Computed values

When the HfO2 model cluster Hf(OH)3-OHf(OH)3 at the second transition state of its hafnium–oxygen bond scission by H3PO4 in aqueous medium (4 further explicit waters, etchant at 1 mol/L, a path on which the metal first binds the new group; at this point: H transfer) is calculated with ωB97M-V/SMD//B3LYP-D4, the Hf-O Wiberg bond order (bond to the leaving group) is 0.28, the IAO partial charge of the central Hf is 1.73 e and the IAO charge on the leaving O is -0.75 e.